First-principles data

r2SCAN+rVV10 gives (dimethylamino)trimethylsilane adsorbed on clean CoSi2(111) whose top three atomic planes are Si, Co and Si, in that order (1.10 nm² surface unit cell) a d(N_ads–Si_surf), shortest of 2.08 Å, a maximum Si-N bond elongation upon adsorption of 7 % and a q_Bader of the adsorbed molecule of -0.04 e.

r2SCAN+rVV10 predicts that (3-aminopropyl)triethoxysilane adsorbed on amorphous Si3N4 with 4.3 NH2 and 4.3 NH per nm² (1.16 nm² cell) (remark: crowded by its periodic images; one patch of a glass that a learned potential made; the slab has a lower form) has a d(N_ads–Si_surf), shortest of 2.04 Å, a d(H_ads–N_surf), shortest of 1.91 Å, a d(O_ads–H_surf), shortest of 2.04 Å and a q_Bader of the adsorbed molecule of -0.02 e.